zirconium nitride, (10-10)-oriented film, about 8 Å thick, with Ta for the outermost Zr
functional: r²SCAN
work function: 3.85 eV

L11 PtPd(11-20) surface [R-3m], 5.6 Å film
functional: DFT-LDA
work function: 5.48 eV